Simulation summary

We ran PBEsol on NiAu5Sn6 [R-3] and found that its formation enthalpy is -0.21 eV/atom.

We ran PET-MAD-S 1.6 (machine-learned potential) on monoclinic Cd7S4TeSe2 [Cm, #8] and found that its formation enthalpy is -0.76 eV/atom.

When tetragonal ordered RhNiAs0.5P0.5 [P4mm, #99] is calculated with r²SCAN, the formation enthalpy is -0.57 eV/atom.

We ran PET-OMat-S (machine-learned potential) on rhombohedral ordered Cd0.4Zn0.6S0.6Se0.4 [R3m, #160] and found that its formation enthalpy is -0.68 eV/atom.

We ran PBEsol on monoclinic K2TlCsI4 [P2/m, #10] and found that its formation enthalpy is -1.41 eV/atom.

We ran HSE06 on Hf2CTe [R-3m] (remark: doubtful: it includes the strain energy of another functional's geometry) and found that its formation enthalpy is -0.89 eV/atom.

When orthorhombic WRuCN [Amm2, #38] is calculated with PBEsol, the formation enthalpy is 0.06 eV/atom.

We ran PBEsol on trigonal Co5TiS6 [P-31m, #162] and found that its formation enthalpy is -0.59 eV/atom.

When rhombohedral Te2As2S [R-3m, #166] is calculated with r²SCAN+D3(BJ), the formation enthalpy is -0.05 eV/atom.

When tetragonal InSrRb2 [P4/mmm, #123] is calculated with mBEEF, the formation enthalpy is 0.15 eV/atom.

We ran MACE-MPA-0 (machine-learned potential) on LaO2 [I4/mmm] and found that its formation enthalpy is -2.63 eV/atom.

We ran r²SCAN+rVV10 on PbZn4S4Te [R3m] and found that its formation enthalpy is -0.74 eV/atom.

When La4Pd3O8 [I4/mmm] is calculated with r²SCAN, the formation enthalpy is -2.53 eV/atom.

We ran r²SCAN on rhombohedral ZrMgO3 [R32, #155] and found that its formation enthalpy is -3.32 eV/atom.

When tetragonal NbTi3CN3 [P4mm, #99] is calculated with PET-MAD-S 1.6 (machine-learned potential), the formation enthalpy is -1.59 eV/atom.

We ran r²SCAN on HfZrZnGa [I-4m2] and found that its formation enthalpy is -0.40 eV/atom.

When tetragonal AlZr4 [I4/m, #87] is calculated with PBEsol, the formation enthalpy is -0.19 eV/atom.

We ran SevenNet-l3i5 (machine-learned potential) on cubic Ca6Ge2O [Fm-3m, #225] and found that its formation enthalpy is -0.99 eV/atom.

We ran r²SCAN on tetragonal Ga5HfSc2 [I4mm, #107] and found that its formation enthalpy is -0.56 eV/atom.

When MgAg2SiTe4 [I-4] is calculated with r²SCAN+rVV10, the formation enthalpy is -0.31 eV/atom.

We ran rVV10 on monoclinic Mn2F3I [Cm, #8] (remark: not the ground state) and found that its formation enthalpy is -1.78 eV/atom.

We ran revTPSS on hexagonal PtRhZr [P63/mmc, #194] and found that its formation enthalpy is -0.87 eV/atom.

When monoclinic PbAg2O2 [C2/c, #15] is calculated with MACE-MPA-0 (machine-learned potential), the formation enthalpy is -0.65 eV/atom.

We ran r²SCAN+D4+SOC on rhombohedral ordered K0.5Na0.5F [R-3m, #166] and found that its formation enthalpy is -2.62 eV/atom.

We ran TPSS on trigonal CuW2CS2 [P3m1, #156] and found that its formation enthalpy is -0.13 eV/atom.

When tetragonal Ir2BaSb2 [I4/mmm, #139] is calculated with SCAN+rVV10, the formation enthalpy is -0.52 eV/atom.

When monoclinic ordered K0.5Rb1.5LiBi [Pm, #6] is calculated with PBEsol, the formation enthalpy is -0.42 eV/atom.

We ran PBEsol on orthorhombic Ni3FeMn4 [Fmm2, #42] (remark: doubtful) and found that its formation enthalpy is 0.01 eV/atom.

When hexagonal AgPt4La [P-6m2, #187] is calculated with PET-MAD-S 1.6 (machine-learned potential), the formation enthalpy is -0.70 eV/atom.

We ran MACE-MPA-0 (machine-learned potential) on monoclinic ordered Pt4Sn0.5Ge0.5 [C2/m, #12] and found that its formation enthalpy is -0.20 eV/atom.

When Ba2ZnTeO6 [Fm-3m] is calculated with r²SCAN, the formation enthalpy is -2.21 eV/atom.

We ran MS0 on ZnIr2Sn2 [P-3m1] and found that its formation enthalpy is -0.21 eV/atom.